Simulation summary

BaCr2Bi2O [P4/mmm]
functional: LDA+U
calculated E_gap: 0.00 eV

Li2AuAs [Fm-3m]
functional: PBEsol
calculated E_gap: 0.00 eV